[r2SCAN] Mo (molybdenum) [Im-3m, cubic], tensile axis ∥ [210], all other σij = 0: true tensile stress (at 13.4% tensile strain) = 27.1 GPa, true tensile stress (at 15% tensile strain) = 26.8 GPa, true tensile stress (at 17.5% tensile strain) = 24.8 GPa
[DD-RSH-CAM] WO3 (tungsten(VI) oxide) [P21/c, monoclinic], point defect P(i) (remark: this charge state isn't settled): distance from the P atom to its nearest neighbour, O (charge +5) = 1.50 Å, distance from the P atom to its nearest neighbour, O (charge +3) = 1.64 Å, distance from the P atom to its nearest neighbour, O (charge +2) = 1.61 Å
[LDA on r²SCAN+rVV10 geometries] isolated Al2O3(-201) slab of 6 cation layers built from the θ phase (C2/m), orientation given in the axes of a 11.8 × 2.9 × 5.6 Å cell, both faces clean (remark: not checked against measurements): surface energy (mean of both faces) = 1.45 J/m2, energy relative to the bulk α (corundum, R-3c) phase = 438.0 meV per cation, energy of the crystal that it was cut from relative to the bulk α (corundum, R-3c) phase = 127.8 meV per cation, magnitude of the difference between its faces' vacuum levels = 0.00 eV
[r2SCAN] Ir (iridium) [Fm-3m, cubic], under isotropic tensile stress (remark: past the first instability in r2SCAN): hydrostatic tensile stress (at 8% mean linear strain) = 47.9 GPa, hydrostatic tensile stress (at 10% mean linear strain) = 51.2 GPa, hydrostatic tensile stress (at 12% mean linear strain) = 52.7 GPa, hydrostatic tensile stress (at 14% mean linear strain) = 52.7 GPa, hydrostatic tensile stress (at 16% mean linear strain) = 51.7 GPa, hydrostatic tensile stress (at 18% mean linear strain) = 50.0 GPa